Relaxed structures from a DFT study of Ru on Nb's site at the 1/2⟨111⟩ screw dislocation in Nb (Im-3m)

They can include metastable forms and reference structures, such as a clean host or a free molecule. Learned potentials proposed many of the starting structures, and made any amorphous part.

The defect in the dipole's cell (Nb404Ru), relaxed in PBEsol with the first 222 atoms held:
405
Lattice="20.0833 -20.8592 1.4861 20.0833 20.8592 -1.4861 0 0 8.5031" pbc="T T T"
Nb 20.99 17.399 -1.175
Nb 11.526 10.426 -0.655
Nb 15.645 8.146 -0.403
Nb 15.648 12.7 -0.422
Nb 19.699 5.807 -0.261
Nb 19.711 10.424 -0.332
Nb 19.703 15.042 -0.294
Nb 15.62 3.591 -0.241
Nb 19.57 1.177 -0.067
Nb 6.013 5.881 -0.106
Nb 19.572 19.676 -0.13
Nb 15.473 -1.025 0.122
Nb 10.142 3.651 0.221
Nb 10.147 8.156 0.206
Nb 27.484 -3.616 0.392
Nb 4.822 -1.022 0.353
Nb 14.277 5.873 0.534
Nb 14.278 10.423 0.451
Nb 18.362 8.129 0.621
Nb 18.365 12.718 0.604
Nb 22.359 15.099 0.624
Nb 8.775 1.329 0.714
Nb 4.669 3.598 0.686
Nb 18.322 17.317 0.713
Nb 31.622 -5.887 0.841
Nb 18.316 3.533 0.764
Nb 22.243 1.089 0.862
Nb 14.212 1.311 0.86
Nb 18.139 -1.093 1.017
Nb 8.76 5.883 1.038
Nb 22.065 -3.538 1.114
Nb 35.714 -3.602 1.193
Nb 3.562 -3.392 1.203
Nb 7.447 -1.036 1.178
Nb 22.019 -8.134 1.258
Nb 26.105 -5.878 1.344
Nb 12.903 8.155 1.34
Nb 12.908 12.694 1.323
Nb 26.103 -10.428 1.428
Nb 3.401 1.272 1.47
Nb 12.898 3.611 1.486
Nb 17.011 10.423 1.508
Nb 17.003 5.857 1.586
Nb 21.047 12.747 1.558
Nb 17.01 14.989 1.551
Nb 30.235 -8.16 1.673
Nb 30.24 -3.655 1.658
Nb 10.145 -1.034 1.655
Nb 20.987 3.453 1.705
Nb 20.99 17.399 1.659
Nb 16.892 1.268 1.823
Nb 7.389 3.617 1.793
Nb 20.811 -1.182 1.946
Nb 20.809 -19.681 2.008
Nb 34.369 -5.885 1.985
Nb 20.682 -5.812 2.14
Nb 24.762 -3.595 2.12
Nb 12.847 -1.041 2.131
Nb 11.53 5.879 2.225
Nb 11.526 10.426 2.18
Nb 24.733 -12.705 2.3
Nb 24.736 -8.151 2.282
Nb 2.158 -1.094 2.29
Nb 6.077 1.315 2.434
Nb 15.645 8.146 2.431
Nb 15.648 12.7 2.413
Nb 28.855 -10.43 2.534
Nb 28.852 -5.884 2.488
Nb 19.711 10.424 2.502
Nb 19.703 15.042 2.541
Nb 11.511 1.324 2.578
Nb 15.62 3.591 2.593
Nb 19.699 5.807 2.573
Nb 6.013 5.881 2.729
Nb 19.572 19.676 2.705
Nb 19.57 1.177 2.767
Nb 32.993 -3.622 2.92
Nb 23.49 -1.273 2.89
Nb 19.394 -3.457 3.008
Nb 15.473 -1.025 2.956
Nb 10.147 8.156 3.04
Nb 23.378 -5.862 3.127
Nb 10.142 3.651 3.055
Nb 23.371 -14.994 3.162
Nb 23.37 -10.428 3.205
Nb 27.484 -3.616 3.227
Nb 4.822 -1.022 3.187
Nb 14.278 10.423 3.285
Nb 27.473 -12.699 3.39
Nb 27.478 -8.159 3.373
Nb 14.277 5.873 3.369
Nb 18.365 12.718 3.439
Nb 8.775 1.329 3.548
Nb 4.669 3.598 3.52
Nb 18.362 8.129 3.456
Nb 22.359 15.099 3.459
Nb 18.322 17.317 3.547
Nb 18.316 3.533 3.599
Nb 31.622 -5.887 3.676
Nb 22.243 1.089 3.696
Nb 14.212 1.311 3.694
Nb 22.065 -3.538 3.949
Nb 18.139 -1.093 3.851
Nb 8.76 5.883 3.872
Nb 22.059 -17.322 4
Nb 35.714 -3.602 4.027
Nb 3.562 -3.392 4.038
Nb 7.447 -1.036 4.012
Nb 22.019 -8.134 4.092
Nb 26.105 -5.878 4.179
Nb 12.903 8.155 4.175
Nb 12.908 12.694 4.157
Nb 26.103 -10.428 4.262
Nb 3.401 1.272 4.305
Nb 12.898 3.611 4.321
Nb 17.011 10.423 4.342
Nb 17.003 5.857 4.421
Nb 21.047 12.747 4.392
Nb 17.01 14.989 4.386
Nb 30.235 -8.16 4.508
Nb 30.24 -3.655 4.492
Nb 10.145 -1.034 4.489
Nb 20.987 3.453 4.539
Nb 20.99 17.399 4.494
Nb 7.389 3.617 4.627
Nb 16.892 1.268 4.657
Nb 20.809 -19.681 4.843
Nb 34.369 -5.885 4.819
Nb 20.811 -1.182 4.78
Nb 20.682 -5.812 4.975
Nb 24.762 -3.596 4.954
Nb 12.847 -1.041 4.966
Nb 11.526 10.426 5.014
Nb 24.733 -12.705 5.135
Nb 24.736 -8.151 5.116
Nb 2.158 -1.094 5.124
Nb 11.53 5.879 5.059
Nb 15.648 12.7 5.247
Nb 28.852 -5.884 5.322
Nb 6.077 1.315 5.268
Nb 15.645 8.146 5.265
Nb 19.711 10.424 5.336
Nb 28.855 -10.43 5.368
Nb 11.511 1.324 5.412
Nb 15.62 3.591 5.428
Nb 19.699 5.807 5.407
Nb 19.703 15.042 5.375
Nb 19.572 19.676 5.539
Nb 19.57 1.177 5.602
Nb 6.013 5.881 5.563
Nb 23.49 -1.273 5.725
Nb 32.993 -3.622 5.755
Nb 19.394 -3.457 5.843
Nb 15.473 -1.025 5.79
Nb 10.142 3.651 5.89
Nb 10.147 8.156 5.874
Nb 23.371 -14.994 5.996
Nb 23.37 -10.427 6.039
Nb 23.378 -5.862 5.961
Nb 4.822 -1.022 6.022
Nb 27.484 -3.616 6.061
Nb 14.278 10.423 6.12
Nb 27.473 -12.699 6.225
Nb 27.478 -8.159 6.207
Nb 14.277 5.873 6.203
Nb 18.362 8.129 6.29
Nb 18.365 12.718 6.273
Nb 22.359 15.099 6.293
Nb 8.775 1.329 6.382
Nb 18.316 3.533 6.433
Nb 4.669 3.598 6.355
Nb 18.322 17.317 6.382
Nb 31.622 -5.887 6.51
Nb 22.243 1.089 6.53
Nb 14.212 1.311 6.529
Nb 18.139 -1.093 6.686
Nb 8.76 5.883 6.706
Nb 22.059 -17.322 6.834
Nb 22.065 -3.538 6.783
Nb 7.447 -1.036 6.847
Nb 22.019 -8.134 6.926
Nb 35.714 -3.602 6.861
Nb 3.562 -3.392 6.872
Nb 26.105 -5.878 7.013
Nb 12.903 8.155 7.009
Nb 12.908 12.694 6.991
Nb 26.103 -10.428 7.097
Nb 3.401 1.272 7.139
Nb 12.898 3.611 7.155
Nb 17.011 10.423 7.177
Nb 21.047 12.747 7.226
Nb 17.01 14.989 7.22
Nb 30.235 -8.16 7.342
Nb 30.24 -3.655 7.327
Nb 10.145 -1.034 7.324
Nb 17.003 5.857 7.255
Nb 20.987 3.453 7.373
Nb 16.892 1.268 7.491
Nb 7.389 3.617 7.461
Nb 20.811 -1.182 7.614
Nb 20.809 -19.681 7.677
Nb 34.369 -5.885 7.653
Nb 20.682 -5.812 7.809
Nb 24.762 -3.595 7.789
Nb 12.847 -1.041 7.8
Nb 11.53 5.879 7.894
Nb 24.733 -12.705 7.969
Nb 24.736 -8.151 7.951
Nb 2.158 -1.094 7.958
Nb 6.077 1.315 8.103
Nb 28.855 -10.43 8.202
Nb 28.852 -5.884 8.157
Nb 11.511 1.324 8.247
Nb 32.993 -3.622 8.589
Nb 23.49 -1.273 8.559
Nb 19.394 -3.457 8.677
Nb 23.371 -14.994 8.831
Nb 23.378 -5.862 8.795
Nb 23.37 -10.427 8.874
Nb 27.478 -8.159 9.042
Nb 27.473 -12.699 9.059
Nb 22.059 -17.322 9.669
Nb 27.626 10.417 -0.606
Nb 23.687 8.081 -0.386
Nb 23.693 12.771 -0.399
Nb 34.169 3.386 -0.146
Nb 30.236 1.043 0.228
Nb 30.259 5.781 0.185
Nb 36.978 -1.274 0.408
Nb 26.318 8.072 0.419
Nb 26.316 12.778 0.421
Nb 11.457 -8.108 0.644
Nb 11.462 -3.393 0.558
Nb 26.298 3.373 0.578
Nb 22.358 5.752 0.649
Nb 22.373 10.427 0.581
Nb 32.932 1.048 0.704
Nb 36.815 3.395 0.683
Nb 7.54 -5.734 0.913
Nb 26.172 -1.313 1.018
Nb 32.848 5.739 0.967
Nb 18.022 -5.76 1.226
Nb 31.607 -1.325 1.17
Nb 28.928 8.08 1.217
Nb 18.023 -15.1 1.266
Nb 22.018 -12.723 1.278
Nb 18.009 -10.434 1.304
Nb 14.086 -3.377 1.294
Nb 28.923 3.394 1.314
Nb 14.067 -8.097 1.441
Nb 25.007 10.424 1.426
Nb 14.034 -12.787 1.457
Nb 35.556 1.023 1.529
Nb 24.998 5.726 1.489
Nb 24.994 15.131 1.472
Nb 21.047 8.103 1.57
Nb 10.174 -10.481 1.659
Nb 10.148 -5.752 1.671
Nb 24.911 1.022 1.754
Nb 31.549 3.406 1.943
Nb 6.209 -3.372 2.03
Nb 31.546 8.08 1.96
Nb 16.735 -3.394 2.119
Nb 28.875 -1.327 2.135
Nb 20.68 -15.048 2.176
Nb 20.671 -10.428 2.215
Nb 27.627 10.419 2.227
Nb 16.7 -12.776 2.286
Nb 16.686 -8.092 2.265
Nb 34.302 -1.315 2.28
Nb 27.628 5.732 2.277
Nb 12.761 -5.743 2.421
Nb 38.221 1.091 2.425
Nb 23.689 8.081 2.445
Nb 23.694 12.773 2.435
Nb 12.765 -10.449 2.476
Nb 27.54 1.041 2.575
Nb 23.649 3.387 2.588
Nb 8.843 -8.096 2.699
Nb 34.176 3.373 2.696
Nb 8.833 -3.387 2.767
Nb 30.24 5.754 3.038
Nb 19.39 -17.403 3.058
Nb 19.335 -8.108 3.144
Nb 30.238 1.043 3.06
Nb 15.387 -15.121 3.249
Nb 19.336 -12.752 3.164
Nb 15.387 -5.731 3.213
Nb 36.979 -1.275 3.243
Nb 15.376 -10.446 3.285
Nb 26.3 8.072 3.265
Nb 26.315 12.776 3.256
Nb 11.461 -3.392 3.392
Nb 26.298 3.375 3.412
Nb 22.372 10.427 3.414
Nb 11.455 -8.111 3.476
Nb 32.93 1.045 3.54
Nb 36.816 3.394 3.517
Nb 22.356 5.752 3.481
Nb 7.539 -5.732 3.749
Nb 32.841 5.741 3.802
Nb 26.171 -1.314 3.852
Nb 31.607 -1.324 4.004
Nb 18.025 -15.105 4.099
Nb 22.017 -12.723 4.111
Nb 18.012 -10.428 4.137
Nb 18.022 -5.759 4.061
Nb 14.087 -3.376 4.127
Nb 28.919 3.389 4.144
Nb 28.933 8.08 4.053
Nb 14.063 -12.788 4.301
Nb 14.074 -8.081 4.284
Nb 24.988 5.721 4.325
Nb 24.999 10.428 4.262
Nb 24.995 15.13 4.308
Nb 35.556 1.023 4.364
Nb 21.044 8.103 4.405
Nb 10.155 -10.451 4.512
Nb 10.15 -5.75 4.501
Nb 24.912 1.023 4.588
Nb 31.552 3.406 4.784
Nb 6.208 -3.371 4.864
Nb 31.537 8.078 4.89
Nb 20.679 -15.048 5.012
Nb 16.736 -3.392 4.953
Nb 28.875 -1.324 4.97
Nb 16.701 -12.776 5.117
Nb 20.671 -10.428 5.051
Nb 16.687 -8.091 5.099
Nb 34.302 -1.317 5.115
Nb 27.623 5.739 5.116
Nb 27.622 10.412 5.065
Nb 12.76 -10.453 5.312
Nb 12.759 -5.738 5.258
Nb 38.222 1.09 5.26
Nb 23.688 8.081 5.28
Nb 23.692 12.772 5.271
Nb 27.538 1.042 5.411
Nb 23.647 3.388 5.423
Nb 8.839 -8.09 5.529
Nb 34.173 3.377 5.526
Nb 8.833 -3.388 5.603
Nb 19.388 -17.404 5.893
Nb 30.234 1.046 5.897
Nb 30.233 5.753 5.875
Nb 19.334 -12.752 5.998
Nb 19.333 -8.107 5.979
Nb 15.386 -5.731 6.048
Nb 15.382 -15.128 6.089
Nb 15.371 -10.44 6.125
Nb 36.978 -1.274 6.077
Nb 26.301 8.072 6.097
Nb 26.316 12.776 6.09
Nb 11.462 -3.392 6.227
Nb 26.299 3.376 6.246
Nb 11.459 -8.111 6.316
Nb 22.356 5.752 6.318
Nb 22.372 10.427 6.251
Nb 32.932 1.045 6.372
Nb 36.816 3.391 6.351
Nb 7.538 -5.731 6.584
Nb 26.172 -1.313 6.686
Nb 32.827 5.769 6.655
Nb 31.607 -1.325 6.839
Nb 18.018 -15.1 6.935
Nb 22.014 -12.723 6.946
Nb 18.022 -5.758 6.896
Nb 28.961 8.081 6.895
Nb 18.004 -10.433 6.973
Nb 14.087 -3.375 6.963
Nb 28.926 3.403 6.984
Nb 14.07 -12.787 7.139
Nb 14.07 -8.088 7.114
Nb 25.002 10.423 7.095
Nb 24.994 15.129 7.142
Nb 35.555 1.026 7.2
Nb 24.992 5.726 7.159
Nb 21.042 8.103 7.239
Nb 10.148 -10.449 7.345
Nb 10.148 -5.755 7.339
Nb 24.911 1.024 7.424
Nb 31.551 3.402 7.615
Nb 6.209 -3.373 7.699
Ru 31.543 8.079 7.676
Nb 20.678 -15.048 7.845
Nb 16.735 -3.394 7.788
Nb 28.874 -1.325 7.804
Nb 20.669 -10.427 7.884
Nb 16.687 -8.089 7.933
Nb 34.301 -1.315 7.949
Nb 27.629 5.733 7.948
Nb 16.683 -12.776 7.964
Nb 12.761 -5.741 8.089
Nb 38.221 1.091 8.094
Nb 12.741 -10.482 8.164
Nb 27.54 1.045 8.242
Nb 23.647 3.389 8.258
Nb 8.846 -8.104 8.371
Nb 8.834 -3.388 8.437
Nb 19.389 -17.403 8.727
Nb 19.336 -12.752 8.829
Nb 19.334 -8.109 8.813
Nb 15.383 -15.126 8.921
Nb 15.385 -5.734 8.884
Nb 15.372 -10.441 8.957

The defect in the dipole's cell (Nb404Ru), relaxed in PBEsol with the first 222 atoms held:
405
Lattice="20.0833 -20.8592 1.4861 20.0833 20.8592 -1.4861 0 0 8.5031" pbc="T T T"
Nb 20.99 17.399 -1.175
Nb 27.617 10.427 -0.593
Nb 15.645 8.146 -0.403
Nb 23.689 8.079 -0.38
Nb 15.648 12.7 -0.422
Nb 23.69 12.772 -0.394
Nb 19.711 10.424 -0.332
Nb 19.703 15.042 -0.294
Nb 34.175 3.365 -0.151
Nb 15.62 3.591 -0.241
Nb 6.013 5.881 -0.106
Nb 19.572 19.676 -0.13
Nb 10.142 3.651 0.221
Nb 36.981 -1.276 0.408
Nb 4.822 -1.022 0.353
Nb 26.309 8.07 0.441
Nb 26.31 12.783 0.428
Nb 14.277 5.873 0.534
Nb 14.278 10.423 0.451
Nb 11.457 -8.085 0.644
Nb 11.462 -3.385 0.558
Nb 18.362 8.129 0.621
Nb 22.372 10.425 0.586
Nb 18.365 12.718 0.604
Nb 22.359 15.099 0.624
Nb 8.775 1.329 0.714
Nb 36.821 3.387 0.676
Nb 4.669 3.598 0.686
Nb 18.322 17.317 0.713
Nb 7.535 -5.726 0.917
Nb 14.212 1.311 0.86
Nb 32.847 5.721 0.962
Nb 8.76 5.883 1.038
Nb 3.562 -3.392 1.203
Nb 7.447 -1.036 1.178
Nb 28.925 8.08 1.235
Nb 18.022 -15.104 1.255
Nb 12.903 8.155 1.34
Nb 14.072 -8.076 1.438
Nb 25.001 10.426 1.438
Nb 14.071 -12.788 1.451
Nb 35.56 1.017 1.526
Nb 3.401 1.272 1.47
Nb 12.898 3.611 1.486
Nb 17.011 10.423 1.508
Nb 24.991 15.132 1.475
Nb 17.003 5.857 1.586
Nb 21.045 8.102 1.573
Nb 21.047 12.747 1.558
Nb 17.01 14.989 1.551
Nb 10.149 -10.432 1.682
Nb 10.148 -5.739 1.67
Nb 10.145 -1.034 1.655
Nb 20.99 17.399 1.659
Nb 7.389 3.617 1.793
Nb 20.809 -19.681 2.008
Nb 6.207 -3.37 2.03
Nb 31.542 8.079 2.007
Nb 12.847 -1.041 2.131
Nb 20.678 -15.047 2.173
Nb 11.53 5.879 2.225
Nb 27.617 10.427 2.242
Nb 16.691 -12.777 2.273
Nb 2.158 -1.094 2.29
Nb 12.761 -5.727 2.421
Nb 38.224 1.089 2.424
Nb 6.077 1.315 2.434
Nb 15.645 8.146 2.431
Nb 15.648 12.7 2.413
Nb 23.69 12.772 2.44
Nb 12.764 -10.432 2.472
Nb 23.689 8.079 2.455
Nb 19.711 10.424 2.502
Nb 19.703 15.042 2.541
Nb 11.511 1.324 2.578
Nb 15.62 3.591 2.593
Nb 8.84 -8.084 2.707
Nb 34.175 3.365 2.683
Nb 6.013 5.881 2.729
Nb 19.572 19.676 2.705
Nb 8.831 -3.384 2.768
Nb 19.392 -17.403 3.054
Nb 10.142 3.651 3.055
Nb 15.39 -15.137 3.239
Nb 23.371 -14.994 3.162
Nb 36.981 -1.276 3.243
Nb 4.822 -1.022 3.187
Nb 15.38 -10.431 3.275
Nb 26.309 8.07 3.276
Nb 14.278 10.423 3.285
Nb 26.31 12.783 3.262
Nb 11.462 -3.385 3.392
Nb 14.277 5.873 3.369
Nb 22.372 10.425 3.42
Nb 18.365 12.718 3.439
Nb 11.457 -8.085 3.478
Nb 8.775 1.329 3.548
Nb 36.821 3.387 3.51
Nb 4.669 3.598 3.52
Nb 18.362 8.129 3.456
Nb 22.359 15.099 3.459
Nb 18.322 17.317 3.547
Nb 14.212 1.311 3.694
Nb 7.535 -5.726 3.752
Nb 32.847 5.721 3.796
Nb 8.76 5.883 3.872
Nb 22.059 -17.322 4
Nb 3.562 -3.392 4.038
Nb 7.447 -1.036 4.012
Nb 18.022 -15.104 4.089
Nb 28.925 8.08 4.069
Nb 12.903 8.155 4.175
Nb 14.071 -12.788 4.286
Nb 14.072 -8.076 4.272
Nb 3.401 1.272 4.305
Nb 12.898 3.611 4.321
Nb 17.011 10.423 4.342
Nb 25.001 10.426 4.272
Nb 24.991 15.132 4.309
Nb 35.56 1.017 4.36
Nb 17.003 5.857 4.421
Nb 21.044 8.102 4.407
Nb 21.047 12.747 4.392
Nb 17.01 14.989 4.386
Nb 10.149 -10.432 4.517
Nb 10.148 -5.739 4.504
Nb 10.145 -1.034 4.489
Nb 20.99 17.399 4.494
Nb 7.389 3.617 4.627
Nb 20.809 -19.681 4.843
Nb 31.542 8.079 4.841
Nb 6.207 -3.37 4.864
Nb 20.678 -15.047 5.007
Nb 12.847 -1.041 4.966
Nb 16.691 -12.777 5.107
Nb 2.158 -1.094 5.124
Nb 11.53 5.879 5.059
Nb 27.617 10.427 5.076
Nb 15.648 12.7 5.247
Nb 12.764 -10.432 5.306
Nb 12.761 -5.727 5.255
Nb 38.224 1.089 5.258
Nb 6.077 1.315 5.268
Nb 15.645 8.146 5.265
Nb 23.689 8.079 5.289
Nb 19.711 10.424 5.336
Nb 23.69 12.772 5.275
Nb 11.511 1.324 5.412
Nb 15.62 3.591 5.428
Nb 19.703 15.042 5.375
Nb 8.84 -8.084 5.541
Nb 34.175 3.365 5.518
Nb 19.572 19.676 5.539
Nb 8.831 -3.384 5.602
Nb 6.013 5.881 5.563
Nb 19.392 -17.404 5.888
Nb 10.142 3.651 5.89
Nb 23.371 -14.994 5.996
Nb 4.822 -1.022 6.022
Nb 15.39 -15.137 6.073
Nb 15.38 -10.431 6.11
Nb 36.981 -1.276 6.077
Nb 26.309 8.07 6.11
Nb 14.278 10.423 6.12
Nb 26.31 12.783 6.096
Nb 11.462 -3.385 6.226
Nb 14.277 5.873 6.203
Nb 11.457 -8.085 6.313
Nb 36.821 3.387 6.344
Nb 18.362 8.129 6.29
Nb 22.372 10.425 6.254
Nb 18.365 12.718 6.273
Nb 22.359 15.099 6.293
Nb 8.775 1.329 6.382
Nb 4.669 3.598 6.355
Nb 18.322 17.317 6.382
Nb 14.212 1.311 6.529
Nb 7.535 -5.726 6.586
Nb 32.847 5.721 6.63
Nb 8.76 5.883 6.706
Nb 22.059 -17.322 6.834
Nb 7.447 -1.036 6.847
Nb 18.022 -15.104 6.923
Nb 3.562 -3.392 6.872
Nb 28.925 8.08 6.903
Nb 12.903 8.155 7.009
Nb 14.071 -12.788 7.12
Nb 14.072 -8.075 7.106
Nb 3.401 1.272 7.139
Nb 25.001 10.426 7.107
Nb 24.991 15.132 7.143
Nb 35.56 1.017 7.195
Nb 12.898 3.611 7.155
Nb 21.045 8.102 7.242
Nb 17.011 10.423 7.177
Nb 21.047 12.747 7.226
Nb 17.01 14.989 7.22
Nb 10.148 -5.739 7.339
Nb 10.145 -1.034 7.324
Nb 17.003 5.857 7.255
Nb 10.149 -10.432 7.351
Nb 7.389 3.617 7.461
Nb 20.809 -19.681 7.677
Nb 6.207 -3.37 7.699
Nb 31.542 8.079 7.675
Nb 20.678 -15.047 7.841
Nb 12.847 -1.041 7.8
Nb 16.691 -12.777 7.942
Nb 11.53 5.879 7.894
Nb 2.158 -1.094 7.958
Nb 12.764 -10.432 8.14
Nb 12.761 -5.727 8.089
Nb 38.224 1.089 8.092
Nb 6.077 1.315 8.103
Nb 11.511 1.324 8.247
Nb 8.84 -8.084 8.375
Nb 8.831 -3.384 8.437
Nb 19.392 -17.403 8.723
Nb 23.371 -14.994 8.831
Nb 15.39 -15.137 8.907
Nb 15.38 -10.431 8.944
Nb 22.059 -17.322 9.669
Nb 11.526 10.428 -0.66
Nb 19.698 5.808 -0.259
Nb 23.64 3.384 -0.228
Nb 19.574 1.174 -0.058
Nb 15.478 -1.027 0.121
Nb 30.227 1.023 0.236
Nb 30.234 5.732 0.211
Nb 10.145 8.159 0.203
Nb 27.436 -3.613 0.367
Nb 26.289 3.357 0.595
Nb 32.932 1.029 0.701
Nb 22.357 5.752 0.657
Nb 31.612 -5.884 0.833
Nb 18.315 3.532 0.767
Nb 22.237 1.092 0.873
Nb 26.154 -1.32 1.026
Nb 18.149 -1.099 1.019
Nb 22.082 -3.531 1.12
Nb 18.041 -5.752 1.223
Nb 35.71 -3.601 1.191
Nb 31.596 -1.338 1.157
Nb 22.015 -12.721 1.274
Nb 18.011 -10.428 1.293
Nb 22.029 -8.125 1.252
Nb 26.103 -5.873 1.326
Nb 14.093 -3.373 1.293
Nb 28.918 3.376 1.329
Nb 12.905 12.698 1.317
Nb 26.1 -10.42 1.418
Nb 24.992 5.718 1.507
Nb 30.226 -3.655 1.646
Nb 30.226 -8.157 1.66
Nb 20.985 3.452 1.713
Nb 24.896 1.011 1.77
Nb 16.894 1.264 1.825
Nb 31.549 3.375 1.949
Nb 34.365 -5.884 1.981
Nb 20.828 -1.184 1.954
Nb 20.708 -5.804 2.135
Nb 24.761 -3.588 2.07
Nb 16.743 -3.393 2.118
Nb 28.848 -1.341 2.136
Nb 20.672 -10.425 2.21
Nb 11.527 10.427 2.173
Nb 24.73 -12.701 2.297
Nb 16.7 -8.082 2.258
Nb 24.735 -8.137 2.268
Nb 34.301 -1.32 2.276
Nb 27.621 5.718 2.296
Nb 28.852 -10.43 2.525
Nb 28.838 -5.88 2.471
Nb 27.531 1.033 2.603
Nb 23.642 3.388 2.605
Nb 19.698 5.807 2.575
Nb 19.568 1.174 2.775
Nb 32.987 -3.621 2.915
Nb 23.497 -1.28 2.905
Nb 19.399 -3.457 3.017
Nb 15.476 -1.027 2.955
Nb 30.235 5.733 3.045
Nb 10.146 8.156 3.038
Nb 19.345 -8.1 3.137
Nb 23.395 -5.847 3.121
Nb 30.227 1.022 3.069
Nb 19.334 -12.751 3.156
Nb 23.372 -10.422 3.2
Nb 15.393 -5.727 3.208
Nb 27.463 -3.616 3.218
Nb 27.472 -12.699 3.385
Nb 27.477 -8.165 3.362
Nb 26.29 3.359 3.429
Nb 32.931 1.029 3.536
Nb 22.358 5.753 3.493
Nb 18.314 3.531 3.604
Nb 31.612 -5.886 3.667
Nb 22.236 1.093 3.705
Nb 26.157 -1.33 3.865
Nb 18.146 -1.098 3.855
Nb 35.711 -3.602 4.026
Nb 22.088 -3.535 3.952
Nb 31.593 -1.338 3.991
Nb 22.016 -12.721 4.11
Nb 18.011 -10.426 4.129
Nb 22.024 -8.136 4.08
Nb 18.036 -5.755 4.061
Nb 14.09 -3.373 4.127
Nb 26.1 -5.867 4.163
Nb 28.919 3.376 4.164
Nb 12.905 12.696 4.153
Nb 26.101 -10.427 4.253
Nb 24.994 5.717 4.342
Nb 30.233 -8.161 4.497
Nb 30.231 -3.656 4.477
Nb 20.985 3.451 4.546
Nb 24.904 1.011 4.609
Nb 16.893 1.263 4.661
Nb 34.364 -5.884 4.816
Nb 20.823 -1.192 4.792
Nb 31.55 3.376 4.783
Nb 20.673 -10.424 5.045
Nb 20.706 -5.8 4.975
Nb 24.763 -3.6 5.002
Nb 16.743 -3.393 4.952
Nb 28.848 -1.342 4.978
Nb 11.526 10.426 5.01
Nb 24.732 -12.702 5.133
Nb 16.699 -8.08 5.093
Nb 24.745 -8.138 5.107
Nb 34.3 -1.32 5.11
Nb 27.621 5.719 5.131
Nb 28.834 -5.886 5.311
Nb 28.853 -10.43 5.359
Nb 27.528 1.026 5.434
Nb 23.642 3.379 5.441
Nb 19.7 5.804 5.41
Nb 19.575 1.17 5.611
Nb 32.986 -3.621 5.749
Nb 23.493 -1.273 5.741
Nb 19.409 -3.457 5.846
Nb 15.476 -1.027 5.791
Nb 30.228 1.024 5.904
Nb 30.234 5.731 5.879
Nb 10.147 8.155 5.872
Nb 19.336 -12.749 5.99
Nb 23.372 -10.418 6.036
Nb 19.35 -8.098 5.974
Nb 23.394 -5.855 5.954
Nb 15.393 -5.725 6.044
Nb 27.466 -3.622 6.056
Nb 27.472 -12.699 6.222
Nb 27.476 -8.164 6.194
Nb 26.291 3.358 6.263
Nb 22.358 5.751 6.327
Nb 32.932 1.029 6.37
Nb 18.316 3.53 6.437
Nb 31.61 -5.886 6.501
Nb 22.244 1.078 6.551
Nb 26.143 -1.356 6.718
Nb 18.147 -1.099 6.688
Nb 22.125 -3.538 6.807
Nb 31.594 -1.338 6.824
Nb 22.017 -12.72 6.944
Nb 22.034 -8.118 6.926
Nb 18.037 -5.752 6.891
Nb 35.71 -3.602 6.86
Nb 18.012 -10.425 6.963
Nb 26.083 -5.836 7.007
Nb 14.09 -3.372 6.961
Nb 28.917 3.373 6.999
Nb 12.904 12.697 6.986
Nb 26.103 -10.424 7.087
Nb 24.992 5.717 7.175
Nb 30.229 -8.161 7.329
Nb 30.217 -3.655 7.315
Nb 24.905 1.007 7.442
Nb 20.986 3.451 7.379
Nb 16.894 1.264 7.494
Nb 20.827 -1.189 7.625
Nb 31.549 3.375 7.618
Nb 34.363 -5.884 7.651
Nb 20.707 -5.801 7.807
Ru 24.76 -3.593 7.788
Nb 16.746 -3.393 7.788
Nb 28.853 -1.338 7.807
Nb 20.674 -10.422 7.877
Nb 16.699 -8.08 7.927
Nb 24.74 -8.136 7.939
Nb 34.3 -1.321 7.944
Nb 24.732 -12.701 7.966
Nb 27.619 5.717 7.965
Nb 28.835 -5.878 8.143
Nb 28.853 -10.43 8.196
Nb 27.523 1.019 8.267
Nb 32.983 -3.621 8.582
Nb 23.516 -1.308 8.567
Nb 19.418 -3.456 8.676
Nb 19.334 -12.751 8.825
Nb 19.349 -8.102 8.809
Nb 23.413 -5.814 8.766
Nb 23.369 -10.421 8.87
Nb 15.395 -5.727 8.878
Nb 27.469 -8.15 9.02
Nb 27.471 -12.698 9.055
